DFT results

Sc4PN2 [Cmcm] by DFT (r2SCAN) => elastic constant C11 287 GPa, elastic constant C12 77.9 GPa, elastic constant C13 74.0 GPa, elastic constant C22 245 GPa, elastic constant C23 97.7 GPa, elastic constant C33 264 GPa
C12H10MnN2O6 [C2/c] by r²SCAN+rVV10 => elastic constant C46 0.9 GPa
TbZn [Pm-3m] by DFT (r2SCAN) => elastic constant C11 92.1 GPa, elastic constant C12 50.0 GPa, elastic constant C44 43.5 GPa
CuPrS₂ [P2₁/c] by DFT (r2SCAN) => elastic constant C44 44.8 GPa, elastic constant C55 37.0 GPa, elastic constant C66 52.8 GPa, elastic constant C15 3.4 GPa, elastic constant C25 -2.4 GPa, elastic constant C35 -4.7 GPa